Calculated properties

Task: estimate the PBEsol result for MgB₇ in Imma, #74.
Answer: E_form -0.14 eV atom⁻¹